DFT results

Q: What does DD-RSH-CAM give for a bismuth atom occupying a carbon lattice site in 3C-SiC in F-43m (remark: this charge state isn't settled)?
A: The shortest Bi–Si bond length, q = +2 is 2.36 Å, the Bi displacement from the ideal lattice site, charge state +2 is 0.04 Å, the shortest Bi–Si bond length, q = 0 is 2.36 Å and the Bi displacement from the ideal lattice site, charge state 0 is 0.02 Å.